intermetallic BaRhPdBi2 (P2_1/m, no. 11) by r2SCAN+rVV10 -> ρ 10.05 g cm⁻³, decomposition energy ΔEd (compound minus competing phases) -1 meV per atom, E_coh 4.14 eV atom⁻¹, density of states at the Fermi level 0.61 per eV per atom
Nd(OH)3 (P63/m) by r2SCAN+rVV10 -> ρ 4.92 g cm⁻³, decomposition energy ΔEd (compound minus competing phases) -65 meV per atom; vs experiment: density = 4.95 g/cm³
OsAs2Se (P1, no. 1) by DFT-r2SCAN -> ρ 8.84 g cm⁻³, decomposition energy ΔEd (compound minus competing phases) -15 meV per atom, E_coh 4.37 eV atom⁻¹
Mg5Tl2In12Si5As4P20 (I-42m, no. 121) by DFT-r2SCAN -> ρ 4.22 g cm⁻³, decomposition energy ΔEd (compound minus competing phases) 23 meV per atom, E_coh 3.39 eV atom⁻¹
GaSbO4 (I4_1md, no. 109) by r2SCAN+rVV10 -> ρ 6.62 g cm⁻³, decomposition energy ΔEd (compound minus competing phases) -106 meV per atom, E_coh 4.74 eV atom⁻¹; vs experiment: GaSbO4 (tetragonal, P42/mnm): density = 6.57 g/cm³
lanthanum rhodium germanide LaRhGe2 (Cmcm, no. 63) by DFT-r2SCAN -> ρ 7.76 g cm⁻³, decomposition energy ΔEd (compound minus competing phases) -13 meV per atom, E_coh 5.21 eV atom⁻¹, density of states at the Fermi level 0.44 per eV per atom
RbBaBiTeO6 (F-43m, no. 216) by r2SCAN+rVV10 -> ρ 7.14 g cm⁻³, decomposition energy ΔEd (compound minus competing phases) -8 meV per atom, E_coh 4.38 eV atom⁻¹
Ca(BF4)2 (P4/nnc, no. 126) by DFT-r2SCAN -> ρ 2.36 g cm⁻³, decomposition energy ΔEd (compound minus competing phases) 10 meV per atom, E_coh 5.41 eV atom⁻¹
calcium magnesium sulfide CaMgS2 (R-3m, no. 166) by DFT-r2SCAN -> ρ 2.63 g cm⁻³, decomposition energy ΔEd (compound minus competing phases) 28 meV per atom, E_coh 4.47 eV atom⁻¹
Zr4PbC3Bi (P3m1) by r2SCAN+rVV10 -> ρ 8.26 g cm⁻³, decomposition energy ΔEd (compound minus competing phases) 41 meV per atom, E_coh 6.65 eV atom⁻¹, density of states at the Fermi level 0.25 per eV per atom
lanthanum indium telluride La3InTe2 (Immm, no. 71) by r2SCAN+rVV10 -> ρ 6.34 g cm⁻³, decomposition energy ΔEd (compound minus competing phases) 26 meV per atom, E_coh 4.82 eV atom⁻¹, density of states at the Fermi level 0.30 per eV per atom
copper telluride CuTe (Cm, no. 8), no spin by DFT-r2SCAN -> ρ 6.53 g cm⁻³, E_coh 3.17 eV atom⁻¹, density of states at the Fermi level 0.416 per eV per atom; vs experiment: CuTe (Pmmn): cohesive energy = 578 kJ/mol (heats of formation); CuTe (orthorhombic, Pmmn): density = 7.09 g/cm³ (298 K)